DFT results

Within DD-PBE0 on HSE06 geometries, B on Si's site next to N on O's site in α-quartz SiO2 in P3221 (charge -1, spin 1/2, about C1 symmetry) is found to have a total net spin on boron atoms of 0.00 electrons, a total net spin on nitrogen atoms of 0.89 electrons, a total net spin on oxygen atoms of 0.09 electrons and a total net spin on silicon atoms of 0.02 electrons.
Within PBEsol on HSE06 geometries, B_i in c-BN (defect charge 0, electron spin 1/2, point symmetry close to C_2v) is found to have a total net spin on boron atoms of 0.44 electrons and a total net spin on nitrogen atoms of 0.56 electrons.
Within r2SCAN on HSE06 geometries, B on Si's site next to C on N's site in beta-Si3N4 in P63/m (charge +1, spin 1/2, on the N site with 3 Si at a mean 1.73 Å, about C1 symmetry) is found to have a total net spin on boron atoms of 0.01 electrons, a total net spin on carbon atoms of 0.74 electrons, a total net spin on nitrogen atoms of 0.19 electrons and a total net spin on silicon atoms of 0.06 electrons.
A B_Si-B_C pair in 4H-SiC (4H crystal, complex on hexagonal (h) silicon and cubic (k) carbon sites, Q = -1, electron spin 1/2, roughly Cs geometry) was studied in PBEsol on HSE06 geometries, where its total net spin on boron atoms equals 0.50 electrons, its total net spin on carbon atoms equals 0.36 electrons and its total net spin on silicon atoms equals 0.14 electrons.
Within r2SCAN on HSE06 geometries, B_Si in hafnon (HfSiO4) (0 charge state, S = 1/2, symmetry close to Cs) is found to have a total net spin on boron atoms of -0.02 electrons, a total net spin on hafnium atoms of -0.02 electrons, a total net spin on oxygen atoms of 1.04 electrons and a total net spin on silicon atoms of 0.00 electrons.
Within PBEsol on HSE06 geometries, B on Si's site next to Pt on Si's site in diamond cubic Si in Fd-3m (charge 0, spin 1/2, about C3v symmetry) is found to have a total net spin on boron atoms of 0.18 electrons, a total net spin on platinum atoms of 0.11 electrons and a total net spin on silicon atoms of 0.70 electrons.
Within HSE06, a B_Ga-B_Ga pair in GaN (defect charge +1, electron spin 1/2, point symmetry ~C1) is found to have a total net spin on boron atoms of -0.01 electrons, a total net spin on gallium atoms of 0.00 electrons and a total net spin on nitrogen atoms of 1.01 electrons.
Within DD-PBE0 on HSE06 geometries, B_i in monoclinic HfO2 (defect charge 0, electron spin 1/2, point symmetry ~C1) (remark: this charge is never the stable one) is found to have a total net spin on boron atoms of 0.41 electrons, a total net spin on hafnium atoms of 0.28 electrons and a total net spin on oxygen atoms of 0.30 electrons.